formula	system	method	remark	log10 of the pre-exponential factor in s⁻¹ at 900 °C, including the zero-point contribution
hydrogenated amorphous silicon carbonitride (a-SiCN:H, 39 at.% H, Si₃₆N₂₂C₂₈H₅₄ cell)	reaction Si-N + CH3OH → Si-OCH3 + H-N of one molecule with one Si-N bond, at one representative 1.76 Å Si–N bond, attacked Si coordinated by 4 N, leaving N by 1 H and 2 Si at 112° and 113° to that bond	transition-state theory on r2SCAN+rVV10	not checked against measurements; the glass is a bond-switching model; the highest of 2 saddles; no tunnelling or back reaction	10.7